r2SCAN+D3(BJ) run on MoWS3Se (#156), neutral Se_Mo (next to 6 S), 36-site supercell finished: net magnetic moment of the simulation cell (spin only) = 0.076 μB, highest spin magnetic moment among all atomic sites = 0.033 μB